DFT results

Task: estimate the rev-vdW-DF2 on r²SCAN+rVV10 geometries result for one Se atom on free-standing single-layer 1H-MoS2 bearing one top-face O-for-S substitution (remark: r2SCAN+rVV10 missed the one such barrier measured; bonds of the sheet break open; new bonds form within the sheet; partly strain, at r2SCAN+rVV10's lattice constant).
Answer: ETS for permeation (relative to the free atom) 5.21 eV and penetration TS energy referenced to an adatom on the defect-free sheet 6.86 eV

Task: estimate the rev-vdW-DF2 on r²SCAN+rVV10 geometries result for one hafnium atom on an unsupported hexagonal BN monolayer with a 21.8° tilt boundary of five- and seven-membered rings, with N-N bonds (remark: the same calculation in r2SCAN+rVV10 missed its lab check; the highest hop lies on one face, not in the crossing).
Answer: energy at the penetration transition state, referenced to the free atom -0.56 eV and energy of the penetration transition state referenced to the adatom on the pristine sheet 0.21 eV

Q: What does RPBE on r²SCAN+rVV10 geometries give for one Re atom on suspended single-layer 1H-WS2 with two adjacent S2 double vacancies, each an empty column (remark: the same calculation in r2SCAN+rVV10 missed its lab check)?
A: The energy at the penetration transition state, referenced to the free atom is -2.29 eV and the energy of the penetration transition state referenced to the adatom on the pristine sheet is -1.85 eV.

Task: estimate the r²SCAN+rVV10 result for In adatom on free-standing single-layer 1H-MoS2 under 6% biaxial tensile strain, with one S vacancy in the top face and one in the bottom face as close as possible (remark: this method missed its lab check; the saddle is unconfirmed).
Answer: energy at the penetration transition state, referenced to the free atom -2.74 eV, energy change on moving one In atom from the bulk to the transition state for crossing the sheet -0.09 eV and energy of the penetration transition state referenced to the adatom on the pristine sheet -0.43 eV

Q: What does HSE06-D3(BJ) on r²SCAN+rVV10 geometries give for a single F atom on free-standing monolayer 1H-WS2 with two S vacancies, one per face, as close together as possible (remark: r2SCAN+rVV10 missed the one such barrier measured; bonds of the sheet break open; partly strain, at r2SCAN+rVV10's lattice constant)?
A: The ETS for permeation (relative to the free atom) is -1.22 eV, the energy at the penetration saddle point, ½ F2 reference is -0.47 eV and the penetration TS energy referenced to an adatom on the defect-free sheet is -0.18 eV.

Q: What does r²SCAN+rVV10 give for one Sc atom on suspended single-layer 1T-PtSe2 with a closest-spaced pair of V_Se, one per face (remark: this method missed its lab check; may not be converged)?
A: The energy at the penetration transition state, referenced to the free atom is -6.25 eV, the energy change on moving one Sc atom from the bulk to the transition state for crossing the sheet is -2.05 eV and the energy of the penetration transition state referenced to the adatom on the pristine sheet is -1.79 eV.

Task: estimate the rev-vdW-DF2 on r²SCAN+rVV10 geometries result for atomic hydrogen (one atom) on free-standing pristine ML 1H-MoS2 (remark: r2SCAN+rVV10 missed the one such barrier measured; partly strain, at r2SCAN+rVV10's lattice constant).
Answer: ETS for permeation (relative to the free atom) 0.12 eV and energy at the penetration saddle point, ½ H2 reference 2.54 eV

Task: estimate the RPBE-D3(0) on r²SCAN+rVV10 geometries result for one F atom on free-standing graphene with a trivacancy (remark: r2SCAN+rVV10 missed the one such barrier measured; partly strain, at r2SCAN+rVV10's lattice constant).
Answer: ETS for permeation (relative to the free atom) -4.53 eV, energy at the penetration saddle point, ½ F2 reference -3.56 eV and penetration TS energy referenced to an adatom on the defect-free sheet -3.00 eV

Q: What does rev-vdW-DF2 on r²SCAN+rVV10 geometries give for one Pb atom on free-standing graphene with a six-atom hole (one ring) whose 6 rim atoms each carry one F (remark: the same calculation in r2SCAN+rVV10 missed its lab check)?
A: The energy at the penetration transition state, referenced to the free atom is 0.09 eV and the energy of the penetration transition state referenced to the adatom on the pristine sheet is 0.56 eV.

Task: estimate the HSE06-D3(BJ) on r²SCAN+rVV10 geometries result for one O atom on free-standing pristine monolayer 1H-WSe2 (remark: r2SCAN+rVV10 missed the one such barrier measured; the highest hop lies on one face, not in the crossing; partly strain, at r2SCAN+rVV10's lattice constant).
Answer: ETS for permeation (relative to the free atom) -0.41 eV and energy at the penetration saddle point, ½ O2 reference 2.27 eV

Task: estimate the r²SCAN+rVV10 result for graphene (free-standing) with a divacancy whose 4 rim atoms are O instead of C, plus one N atom (remark: not checked against measurements; roughly relaxed, and needn't be a minimum or a saddle).
Answer: energy relative to the free atom held at the neck of the widest channel 3.89 eV

Task: estimate the rev-vdW-DF2 on r²SCAN+rVV10 geometries result for atomic phosphorus (one atom) on free-standing pristine ML 1H-WSe2 (remark: r2SCAN+rVV10 missed the one such barrier measured; bonds of the sheet break open; partly strain, at r2SCAN+rVV10's lattice constant).
Answer: ETS for permeation (relative to the free atom) 1.35 eV

Q: What does HSE06+rVV10 on r²SCAN+rVV10 geometries give for one Mn atom on suspended single-layer 1H-MoSe2 with two adjacent Se2 double vacancies, each an empty column (remark: the same calculation in r2SCAN+rVV10 missed its lab check; the path didn't fully converge)?
A: The energy at the penetration transition state, referenced to the free atom is -2.68 eV and the energy of the penetration transition state referenced to the adatom on the pristine sheet is -2.00 eV.